DFT results

When Rb6Be8O11 (P-1, No. 2) is calculated with DFT-HSE06, the computed band gap E_g is 4.41 eV.
When Sr2PtRhO6 (C2/m) is calculated with DFT-r2SCAN, the energy offset ΔE to the next same-spin valence band is 0.14 eV.